Compound	Space group	System	Functional	Remark	Substitution energy [eV]
ZnCs3H5	I4/mcm	Hg at the Zn position, 1 in 4	PBEsol	-	0.6
K2SiP2	Ibam	In at the Si position, 1 in 6	SCAN+rVV10	doubtful: it includes the strain energy of another functional's geometry	1.3